{"compound": "orthorhombic ordered RbO2I0.75Cl0.25", "space_group": "Imm2", "method": "HSE", "ΔE_mix vs. Cmcm RbO2Cl and Cmcm RbO2I [meV atom⁻¹]": 7.923}